{"formula": "Sc2InN3", "sg": "P-3m1", "case": "(10-10) surface, 11.2 Å film", "xc": "GGA-PBEsol", "valence band maximum below the vacuum level [eV]": 3.7}
{"formula": "Al4P3As", "sg": "Cm, #8", "case": "(010)-oriented surface, 9.8 Å thick film", "xc": "HSE06@PBE", "valence band maximum below the vacuum level [eV]": 6.0}
{"formula": "gallium arsenide", "case": "film with its surfaces parallel to the (10-10) planes, film thickness ~10 Å", "xc": "GGA-PBE", "valence band maximum below the vacuum level [eV]": 4.9}
{"formula": "Ge2Al2Se5", "sg": "P-3m1, #164", "case": "two-dimensional structure, 1 monolayer", "xc": "r²SCAN", "valence band maximum below the vacuum level [eV]": 5.5}
{"formula": "cubic strontium fluoride", "case": "(111)-oriented surface, 9.9 Å thick film", "lab value": "SrF2 (Fm-3m): ionisation energy = 10.96 eV (printed as work function, Fermi energy plus half the gap)", "xc": "GGA-PBEsol", "valence band maximum below the vacuum level [eV]": 7.7}
{"formula": "FeC2N2S2", "sg": "C2/m", "case": "sheet, 2 layers", "xc": "r2SCAN+rVV10", "valence band maximum below the vacuum level [eV]": 5.0}
{"formula": "scandium aluminum nitride (ScAlN2)", "case": "film with its surfaces parallel to the (11-20) planes, ~8 Å thick ({110} of the parent cubic lattice), outermost Al replaced by Ga", "xc": "GGA-PBE", "valence band maximum below the vacuum level [eV]": 3.7}
{"formula": "α-cesium chloride", "case": "(110)-oriented surface, 8.6 Å thick film", "lab value": "CsCl (Pm-3m): ionisation energy = 7.71 eV (photoelectric threshold)", "xc": "revPBE", "valence band maximum below the vacuum level [eV]": 5.3}
{"formula": "magnesium bismuth oxide (MgBi2O6)", "sg": "P42/mnm, #136", "case": "(100)-oriented surface, 4.9 Å thick film", "xc": "r2SCAN0", "valence band maximum below the vacuum level [eV]": 9.6}
{"formula": "silica", "case": "film with its surfaces parallel to the (0001) planes, thickness ≈ 7 Å, S substituted for the outermost O", "xc": "PBE0@PBE", "valence band maximum below the vacuum level [eV]": 8.4}
{"formula": "α-tin", "case": "(001)-oriented surface, 8.2 Å layer with hydrogen surface passivation", "xc": "PBEsol+D3", "valence band maximum below the vacuum level [eV]": 5.0}
{"formula": "Sn4S7Se", "sg": "Cm, #8", "case": "two-dimensional structure, 1 monolayer", "xc": "PBE+D3", "remark": "doubtful", "valence band maximum below the vacuum level [eV]": 6.5}
{"formula": "aluminum nitride", "case": "(10-10)-oriented surface, 13.6 Å thick film", "lab value": "AlN (P63mc): ionisation energy = 9.5 eV (air-exposed epitaxial film, unchanged after sputter and anneal, synchrotron ARUPS)", "xc": "GGA-PBEsol", "valence band maximum below the vacuum level [eV]": 5.7}
{"formula": "magnesium osmium hydride (Mg2OsH6)", "sg": "Fm-3m, #225", "case": "(111)-oriented surface, 15.3 Å thick film", "xc": "SCAN", "valence band maximum below the vacuum level [eV]": 5.3}
{"formula": "scandium indium nitride (Sc3In2N5)", "sg": "Immm, #71", "case": "(010)-oriented surface, 9.1 Å thick film", "xc": "r²SCAN", "valence band maximum below the vacuum level [eV]": 4.1}
{"formula": "GeSb2Se4", "sg": "R3m, #160", "case": "two-dimensional structure, 1 monolayer", "xc": "HSE", "remark": "doubtful", "valence band maximum below the vacuum level [eV]": 5.0}
{"formula": "Zn3Si2GeN6", "sg": "P31m, #157", "case": "(10-10)-oriented surface, 4.7 Å thick film", "xc": "GGA-PBE", "valence band maximum below the vacuum level [eV]": 5.6}
{"formula": "Si3N4", "case": "(0001) film, about 7 Å thick, with P for the outermost N", "xc": "GGA-PBE", "valence band maximum below the vacuum level [eV]": 5.8}
{"formula": "CdMgTe2", "sg": "P3m1", "case": "(11-20) surface, 4.6 Å film", "xc": "GGA-PBE", "valence band maximum below the vacuum level [eV]": 5.8}
{"formula": "silver thiophosphate", "sg": "Pmn21, #31", "case": "(100)-oriented surface, 15.1 Å thick film", "xc": "PBE+D3(BJ)", "valence band maximum below the vacuum level [eV]": 5.6}
{"formula": "Sb4Se3Te3", "sg": "C2/m, #12", "case": "two-dimensional structure, 1 monolayer", "xc": "DFT-LDA", "valence band maximum below the vacuum level [eV]": 5.1}
{"formula": "In6Te3Se2S", "case": "two-dimensional structure", "xc": "GGA-PBEsol", "remark": "doubtful", "valence band maximum below the vacuum level [eV]": 5.6}
{"formula": "cubic boron nitride", "case": "(110)-oriented surface, 3.8 Å thick film", "xc": "HSE06@PBE", "valence band maximum below the vacuum level [eV]": 7.2}
{"formula": "gallium aluminum arsenide (Ga2AlAs3)", "sg": "Imm2, #44", "case": "(010)-oriented surface, 12.2 Å thick film", "xc": "vdW-DF-C09", "valence band maximum below the vacuum level [eV]": 5.1}
{"formula": "gold(I) bromide", "sg": "P42/ncm, #138", "case": "two-dimensional structure, 4L", "xc": "r2SCAN+D3(BJ)", "valence band maximum below the vacuum level [eV]": 5.5}
{"formula": "TiGeO4", "sg": "Cmmm, #65", "case": "(010)-oriented surface, 9.8 Å thick film", "xc": "GGA-PBE", "valence band maximum below the vacuum level [eV]": 7.4}
{"formula": "CdHgSSe", "sg": "R3m", "case": "(11-20) surface, 8.6 Å film", "xc": "HSE", "valence band maximum below the vacuum level [eV]": 6.2}
{"formula": "AlNbAs2Br2", "sg": "Pm, #6", "case": "two-dimensional structure, 2L", "xc": "MS2", "remark": "doubtful", "valence band maximum below the vacuum level [eV]": 5.5}
{"formula": "3C-silicon carbide", "sg": "F-43m, #216", "case": "(110)-oriented surface, 7.7 Å layer with hydrogen surface passivation", "xc": "GGA-PBE", "valence band maximum below the vacuum level [eV]": 5.1}
{"formula": "BiSbTe3", "sg": "P2/m, #10", "case": "two-dimensional structure, 2L", "xc": "PBE+D3", "valence band maximum below the vacuum level [eV]": 4.7}
{"formula": "B3AlP2As2", "sg": "Cm, #8", "case": "(010)-oriented surface, 3.4 Å thick film", "xc": "DFT-LDA", "valence band maximum below the vacuum level [eV]": 5.6}
{"formula": "ZnSnAsP", "sg": "Cc", "case": "(010) surface, 12.2 Å film", "xc": "GGA-PBEsol", "valence band maximum below the vacuum level [eV]": 5.0}